the gas-phase dissociative electron attachment e⁻ + BH3(SMe2) → BH2(SMe2)⁻ (as loosely held pieces) + H
functional: CCSD(T)//ωB97X-D3(BJ)
remark: not checked against measurements
thermochemical threshold energy at 0 K: 2.42 eV

the gas-phase ion-pair formation e⁻ + GaH2(NEt2) → GaH2⁻ + NEt2⁺ (rearranged) + e⁻
functional: ωB97M-V//ωB97X-D3(BJ)
remark: not checked against measurements
thermochemical threshold energy at 0 K: 7.26 eV